Computed values

With r2SCAN meta-GGA, we obtain for the interface between a-SiO0.8N0.8 and GaP (remark: a learned potential made the glass; this method failed its lab check) a gate dielectric density of 2.489 g/cm3 and an electronic dielectric constant of the gate insulator of 2.884. Calculations on amorphous B0.8Mg0.2O1.4 on 4H-SiC with r2SCAN meta-GGA (remark: a learned potential made the glass) yield a gate dielectric density of 1.877 g/cm3 and an electronic dielectric constant of the gate insulator of 2.125. With r2SCAN meta-GGA, we obtain for the interface between a-Hf2Y2O7 and Ga2AsSb (remark: a learned potential made the glass; this method failed its lab check) a gate dielectric density of 7.044 g/cm3 and an electronic dielectric constant of the gate insulator of 3.930. Calculations on the interface between a-B0.6Si0.4O1.7 and 1L-MoS2 with r2SCAN meta-GGA (remark: a learned potential made the glass; this method failed its lab check) yield a gate dielectric density of 1.827 g/cm3 and an electronic dielectric constant of the gate insulator of 2.000. Calculations on the interface between a-In2O3 and 1L-MoS2 with r2SCAN meta-GGA (remark: a learned potential made the glass; this method failed its lab check) yield a gate dielectric density of 6.756 g/cm3 and an electronic dielectric constant of the gate insulator of 4.664. With r2SCAN meta-GGA, we obtain for the interface between a-Lu0.9Ga0.1O1.5 and GaN (remark: a learned potential made the glass) a gate dielectric density of 8.901 g/cm3 and an electronic dielectric constant of the gate insulator of 3.624. With r2SCAN meta-GGA, we obtain for the interface between a-BO0.91N0.39 and Si (remark: a learned potential made the glass; this method failed its lab check) a gate dielectric density of 1.680 g/cm3 and an electronic dielectric constant of the gate insulator of 2.305. With r2SCAN meta-GGA, we obtain for the interface between a-La0.8Zr0.2O1.6 and 4H-SiC (remark: a learned potential made the glass) a gate dielectric density of 6.028 g/cm3 and an electronic dielectric constant of the gate insulator of 4.279. Calculations on the interface between a-Ta0.7Lu0.3O2.2 and SiGe with r2SCAN meta-GGA (remark: a learned potential made the glass; this method failed its lab check) yield a gate dielectric density of 7.758 g/cm3 and an electronic dielectric constant of the gate insulator of 3.880. With r2SCAN meta-GGA, we obtain for the interface between a-Ge0.9Be0.1O1.9 and 4H-SiC (remark: a learned potential made the glass) a gate dielectric density of 3.449 g/cm3 and an electronic dielectric constant of the gate insulator of 2.503. With r2SCAN meta-GGA, we obtain for the interface between a-P0.7Ti0.3O2.35 and Ge7Sn (remark: a learned potential made the glass; this method failed its lab check) a gate dielectric density of 2.328 g/cm3 and an electronic dielectric constant of the gate insulator of 2.653. With r2SCAN meta-GGA, we obtain for the interface between a-TiZrO4 and 4H-SiC (remark: a learned potential made the glass) a gate dielectric density of 4.289 g/cm3 and an electronic dielectric constant of the gate insulator of 4.565. With r2SCAN meta-GGA, we obtain for the interface between a-Si0.9Y0.1O1.95 and Ge (remark: a learned potential made the glass; this method failed its lab check) a gate dielectric density of 2.461 g/cm3 and an electronic dielectric constant of the gate insulator of 2.251. With r2SCAN meta-GGA, we obtain for the interface between a-Ti0.6Hf0.4O2 and GaSb (remark: a learned potential made the glass; this method failed its lab check) a gate dielectric density of 5.607 g/cm3 and an electronic dielectric constant of the gate insulator of 4.509. With r2SCAN meta-GGA, we obtain for the interface between a-In2Si2O7 and GaN (remark: a learned potential made the glass) a gate dielectric density of 4.184 g/cm3 and an electronic dielectric constant of the gate insulator of 2.917. Calculations on amorphous Zn0.6Mg0.4O1 on 4H-SiC with r2SCAN meta-GGA (remark: a learned potential made the glass) yield a gate dielectric density of 4.314 g/cm3 and an electronic dielectric constant of the gate insulator of 3.550. Calculations on the interface between a-B2Ti2O7 and AlGaAs2 with r2SCAN meta-GGA (remark: a learned potential made the glass; this method failed its lab check) yield a gate dielectric density of 2.398 g/cm3 and an electronic dielectric constant of the gate insulator of 3.129. With r2SCAN meta-GGA, we obtain for the interface between a-Hf0.7Lu0.3O1.85 and 1L-MoSe2 (remark: a learned potential made the glass; this method failed its lab check) a gate dielectric density of 9.115 g/cm3 and an electronic dielectric constant of the gate insulator of 4.019. With r2SCAN meta-GGA, we obtain for amorphous B0.6Ta0.4O1.9 on 4H-SiC (remark: a learned potential made the glass) a gate dielectric density of 4.281 g/cm3 and an electronic dielectric constant of the gate insulator of 2.887. Calculations on amorphous In0.7Ti0.3O1.65 on GaN with r2SCAN meta-GGA (remark: a learned potential made the glass) yield a gate dielectric density of 5.661 g/cm3 and an electronic dielectric constant of the gate insulator of 4.396. With r2SCAN meta-GGA, we obtain for the interface between a-Si0.9Zr0.1O2 and GaN (remark: a learned potential made the glass) a gate dielectric density of 2.468 g/cm3 and an electronic dielectric constant of the gate insulator of 2.275. With r2SCAN meta-GGA, we obtain for the interface between a-Hf0.8Si0.2O2 and Si3Ge (remark: a learned potential made the glass; this method failed its lab check) a gate dielectric density of 7.285 g/cm3 and an electronic dielectric constant of the gate insulator of 3.510. With r2SCAN meta-GGA, we obtain for the interface between a-BO0.6N0.6 and 1L-WS2 (remark: a learned potential made the glass; this method failed its lab check) a gate dielectric density of 1.727 g/cm3 and an electronic dielectric constant of the gate insulator of 2.635. Calculations on the interface between a-Hf0.6Ge0.4O2 and GaN with r2SCAN meta-GGA (remark: a learned potential made the glass) yield a gate dielectric density of 6.587 g/cm3 and an electronic dielectric constant of the gate insulator of 3.379.